With AM05, we obtain for Sn3PbO8 in Immm (remark: doubtful: it includes the strain energy of another functional's geometry) a mixing energy relative to PbO₂ and SnO₂ in the P42/mnm structure of 12.09 meV/atom.